DFT results

zinc-blende GaAs (space group F-43m), W on Ga's site, charge 0, spin 1/2, about D2d symmetry, nucleus: As with 1 W at 2.45 Å and 3 Ga at 2.47 Å, 2.45 Å from the atom with the most spin, mean of 4 alike by PBEsol on HSE06 geometries (remark: the ground state is unsure; the isotropic part lacks core polarization; in a test radical the isotropic part was over 25% off the all-electron value) → isotropic part of the ⁷⁵As hyperfine interaction -34.3 MHz, ⁷⁵As anisotropic hyperfine constant b (A∥ = a + 2b) -3.24 MHz